{"compound": "LaPb3CsTe5", "space_group": "R3m", "method": "r²SCAN+rVV10", "cell volume per atom [Å³/atom]": 38.2}
{"compound": "Heusler Ru2TiSn", "space_group": "Fm-3m", "method": "r²SCAN", "cell volume per atom [Å³/atom]": 15.3}
{"compound": "Bi3Pt2Li", "space_group": "P-4m2", "method": "r²SCAN with spin-orbit coupling", "average spin splitting at the Fermi level (r2SCAN) [meV]": 163}
{"compound": "CsNa2MgP", "space_group": "P4/nmm", "method": "r²SCAN+rVV10", "cell volume per atom [Å³/atom]": 34.7}
{"compound": "RhMg", "space_group": "P-6m2", "method": "r²SCAN", "theoretical density [g/cc]": 6.98, "energy relative to competing phases [meV/atom]": 152, "cohesive energy (E_coh) [eV per atom]": 3.89, "DOS(EF) [per eV per atom]": 0.45}
{"compound": "NbNaN2", "space_group": "Pna2_1", "method": "the Bethe-Salpeter equation (on r²SCAN's bands)", "Bethe-Salpeter binding energy Eb of the first singlet exciton [eV]": 0.367, "splitting between the lowest singlet and the lowest bright exciton [meV]": 0.000, "offset above S1 of the lowest singlet exciton that is not optically dark [meV]": 0.000, "total oscillator strength of the lowest bright exciton [per nm³]": 2.65, "first bright exciton's oscillator strength in its most strongly absorbed polarisation [per nm³]": 7.9, "exciton singlet–triplet splitting [meV]": 82.6}
{"compound": "PbCl2-type BaBrCl", "space_group": "Pnma", "system": "temperature: 300", "method": "Boltzmann equation in PET-MAD, on a structure that the potential relaxed and DFT didn't", "average lattice thermal conductivity at 300 K from the Boltzmann transport equation with a machine-learned potential [W m-1 K-1]": 1.10, "largest eigenvalue of the κl tensor at 300 K (MLIP + BTE) [W m-1 K-1]": 1.17, "lowest directional lattice thermal conductivity at 300 K from the Boltzmann transport equation with a machine-learning interatomic potential [W m-1 K-1]": 1.00, "ratio of largest to smallest principal lattice thermal conductivity at 300 K from the phonon Boltzmann equation with a machine-learnt potential": 1.16, "directionally averaged lattice thermal conductivity κL of the isotopically pure crystal at 300 K from the phonon BTE with an ML potential [W m-1 K-1]": 1.11, "average phonon linewidth as a percentage of frequency at 300 K from a BTE calculation with a machine learning potential (MLP) [%]": 3.2}
{"compound": "PbBeGeO4", "space_group": "I-4", "method": "GGA-PBEsol", "cell volume per atom [Å³/atom]": 13.5}
{"compound": "rubidium perrhenate (RbReO4)", "space_group": "I4_1/amd", "method": "r²SCAN", "ΔHf [eV per atom]": -2.02, "measured": "RbReO4 (I41/a): formation enthalpy = -256.9 kcal/mol (298 K)"}
{"compound": "NaSnIBr2", "space_group": "Cc", "method": "HSE06", "calculated bandgap energy [eV]": 2.63}
{"compound": "ZrCl", "space_group": "P-3m1", "method": "r²SCAN", "spin polarization of the current (negative for minority spin) [%]": 0.0, "ħω_p (minimum over directions) [eV]": 0.26, "plasma frequency maximized over polarization directions [eV]": 2.87, "bulk resistivity times mean free path, ρ0λ [10⁻¹⁶ Ω m²]": 23.9, "(ρλ)_min (best transport axis) [10⁻¹⁶ Ω m²]": 16.0, "root mean square Fermi velocity [10⁵ m/s]": 2.44}
{"compound": "CaLa3Si4", "space_group": "Amm2", "method": "r²SCAN", "theoretical density [g/cc]": 4.66, "energy relative to competing phases [meV/atom]": 31, "cohesive energy (E_coh) [eV per atom]": 4.81, "DOS(EF) [per eV per atom]": 0.63}
{"compound": "lithium hexafluoroantimonate(V) (LiSbF6)", "space_group": "R-3", "method": "r²SCAN", "ΔHf [eV per atom]": -2.74}
{"compound": "rubidium lanthanum tungstate (RbLaW2O8)", "space_group": "I-4", "system": "temperature: 300", "method": "Boltzmann equation in PET-MAD, on a structure that the potential relaxed and DFT didn't", "average lattice thermal conductivity at 300 K from the Boltzmann transport equation with a machine-learned potential [W m-1 K-1]": 1.92, "largest eigenvalue of the κl tensor at 300 K (MLIP + BTE) [W m-1 K-1]": 2.09, "lowest directional lattice thermal conductivity at 300 K from the Boltzmann transport equation with a machine-learning interatomic potential [W m-1 K-1]": 1.58, "ratio of largest to smallest principal lattice thermal conductivity at 300 K from the phonon Boltzmann equation with a machine-learnt potential": 1.32, "directionally averaged lattice thermal conductivity κL of the isotopically pure crystal at 300 K from the phonon BTE with an ML potential [W m-1 K-1]": 1.92, "average phonon linewidth as a percentage of frequency at 300 K from a BTE calculation with a machine learning potential (MLP) [%]": 3.2}
{"compound": "α-lithium magnesium nitride", "space_group": "F-43m", "method": "r²SCAN", "theoretical density [g/cc]": 2.45, "measured": "LiMgN (antifluorite type): density = 2.41 g/cm³"}
{"compound": "Cs2NH2F", "space_group": "Cm", "method": "r²SCAN", "magnetization M [μB/atom]": 0.00}